{"formula": "[Ce(HO2)2(OH)(H2O)4]⁰(aq)", "case": "roughly square antiprismatic, doublet, ligand bound by 2 O and 1 OH, protonated at O and coordinated O; ligand, in any protonation state: peroxide", "xc": "ωB97M-V/SMD//B3LYP-D4 with no outer waters", "lowest Wiberg bond order from Ce to the ligand's O": 0.51, "highest Wiberg bond order from Ce to the ligand's O": 0.56, "Wiberg bond order from Ce to the ligand's OH": 0.22, "Wiberg bond order of the Ce–hydroxide bond": 0.74, "minimum Ce–water Wiberg bond order": 0.22, "greatest Ce–Ow Wiberg index among the water ligands": 0.25}